## Sr₂HfSnO₆ (I4/m)
PBE0@PBE results
calculated bandgap: 6.3 eV

## RuRhCo₂ (Cmmm), +1.6% biaxial strain in the (001) plane
DFT (PBEsol) results
unit cell dimension a: 5.253 Å
unit-cell parameter b: 7.209 Å
lattice parameter c: 2.551 Å
density: 11.06 g/cm3
average distance from each atom to its closest neighbor: 2.551 Å
shortest bond length from Co to its first coordination sphere: 2.551 Å

## PtSeTe (P3m1)
rev-vdW-DF2 results
bulk elastic modulus: 59 GPa

## SbAlSe₂Te (R3m), on the lattice of SbScSe2Te
PBE+D3(BJ) results
calculated smallest direct gap: 0.568 eV

## Sr₂Fe₂Zn₅F₁₈ (P1̄)
r2SCAN meta-GGA results
maximum local spin moment: 3.700 Bohr magnetons

## Sr₂TiNbO₆ (I4/m), +1% biaxial strain in the (001) plane
DFT (PBE) results
perpendicular strain ε⊥ along the (001) normal: -0.629 %

## ordered W₀.₅Mo₀.₅Si₂ (C2/m)
PW91 results
average DOS within approximately ±0.2 eV of the Fermi level: 0.084 states/eV per atom

## ordered Al₀.₅Ga₁.₅O₃ (Cm)
DFT (PBE) results
CBM effective mass: 0.27 m₀

## ordered PbHf₀.₅Zr₀.₅O₃ (I4mm), +2% biaxial strain in the (110) plane, other dimensions held
r2SCAN meta-GGA results
calculated smallest direct gap: 3.110 eV

## HfSiC₂ (P3m1), +3% biaxial strain in the (0001) plane
DFT (PBE) results
calculated smallest direct gap: 0.985 eV

## BaSnZr2O6 (Pmm2), +0.5% biaxial strain in the (001) plane
r2SCAN meta-GGA results
unit cell dimension a: 4.192 Å
unit-cell parameter b: 8.398 Å
lattice parameter c: 4.217 Å
density: 5.979 g/cm3
average distance from each atom to its closest neighbor: 2.160 Å
shortest bond length from O to its first coordination sphere: 1.990 Å

## ordered Si₀.₅Sn₀.₅ (P6₃mc)
GFN1-xTB (tight binding) results
frequency of the lowest Γ-point optical mode (negative values denote imaginary frequencies): 25.03 cm-1